With hybrid DFT (HSE06), we obtain for missing O atom near the interface of an Al2SiO5 film on GaN(0001) (3.3 Å deep in amorphous Al2SiO5, from the N-face GaN(000-1) interface (no. 2), at a site with bonds to 1 Al and 1 Si) (remark: one site in one model; a nearby site is lower; a lower state of another sort isn't counted; includes a wider rearrangement of the stack; a lower structure may be missing; this method missed its lab check) a transition level above valence band of GaN (+2/0) of 2.69 eV, a transition level below conduction band of GaN (+2/0) of 0.52 eV, a transition level above valence band of amorphous Al2SiO5 (+2/0) of 3.59 eV and a transition level below conduction band of amorphous Al2SiO5 (+2/0) of 2.12 eV. With DFT (r2SCAN), we obtain for a Zn atom (bonded to 5 O; 2.43 Å from the defect) at interstitial H (charge +1; as a hydroxyl; nearest metals Zn at 2.4 Å, Zn at 2.4 Å, Zn at 2.4 Å, Zn at 2.6 Å and In at 2.7 Å) in In-Ga-Zn oxide (amorphous, 1:1:4 metal atomic ratio) (remark: such values missed their lab check; a learned potential made the glass; includes a lasting rearrangement of the glass) a quadrupole coupling C_Q of ⁶⁷Zn of 22.2 MHz and a field-gradient asymmetry η of 0.73. With r²SCAN on r²SCAN+rVV10 geometries, we obtain for an N atom (bonded to N, and to Hf of the surface) of intact adsorbed N2 on bare monoclinic HfO2(001) (coverage 0.95 per nm²) (remark: the surface is metastable, as it has a lower form) a Bader charge of N (ground state) of -0.37 e. Calculations on subsurface interstitial N under the Al-terminated Al3Ti(110) surface (the most weakly bound atom of an adsorbed layer of 5.7 N atoms/nm² (4 per cell), with the others left on the surface, most stable site up to 2.15 Å deep) with RPBE on rescaled rev-vdW-DF2 geometries (remark: the same calculation in rev-vdW-DF2 missed its lab check on pure metals) yield an energy relative to N on the surface of 0.15 eV. With r²SCAN ΔSCF on r²SCAN+rVV10 geometries, we obtain for an O atom (in H2IO3Si; bonded to O and Si) of the adsorbed product of the step O-SiH2I* + O3 → O-SiHI(OOOH)* (earlier: SiH2I2 binds at O-H and loses I as HI) on α-cristobalite SiO2(101) with 4.9 single silanols per nm² (coverage 0.61 per nm²) (remark: not checked against measurements; the product may have lower forms) a core-level O 1s binding-energy shift (relative to O bonded to O in gaseous O3) of -2.80 eV, an initial-state part of the O 1s shift (relative to O bonded to O in gaseous O3) of -1.07 eV and a final-state (screening) part of the O 1s shift (relative to O bonded to O in gaseous O3) of -1.73 eV. With r²SCAN on r²SCAN+rVV10 geometries, we obtain for an O atom (in C4H13N2OSn; bonded to H and Sn, and to Ga of the surface) of the adsorbed product of the step O-Sn(NMe2)3* + H2O → O-Sn(NMe2)2(OH)* + HNMe2 (earlier: Sn(NMe2)4 binds at O-H and loses NMe2 as HNMe2) on hydroxylated (010) surface of β-Ga2O3 with OH densities of 5.8 nm⁻² (terminal) and 5.8 nm⁻² (bridging) (adsorbed at an areal density of 0.73/nm²) (remark: the product may have lower forms) a Bader charge of O (ground state) of -1.28 e, a Bader charge of O (with the core hole, counting its charge) of -0.80 e and an adsorbate's gain of Bader electrons with the core hole (which overstates the charge transfer) of 0.24. Calculations on one Ta atom on a free-standing pristine PtS2 monolayer with the octahedral 1T structure with RPBE on r²SCAN+rVV10 geometries (remark: the same calculation in r2SCAN+rVV10 missed its lab check; may not be converged; at its deepest site the atom has taken the place of one Pt, which it pushed off) yield a binding energy (at its deepest site, against the free atom, positive if bound) of 7.13 eV. With DFT (r2SCAN), we obtain for a Ga atom (bonded to 5 O; 2.88 Å from the defect) at interstitial H (charge -1; as a hydroxyl; nearest metals Ga at 2.5 Å, Ga at 2.5 Å, Ga at 2.7 Å, Ga at 2.9 Å and Zn at 2.9 Å) in In-Ga-Zn oxide (amorphous, 1:4:1 metal atomic ratio) (remark: such values missed their lab check; a learned potential made the glass; metals trap two of the electrons, and in HSE06 such forms are almost never as stable as charge +1; includes a lasting rearrangement of the glass) a quadrupole coupling C_Q of ⁷¹Ga of 14.9 MHz and a field-gradient asymmetry η of 0.88.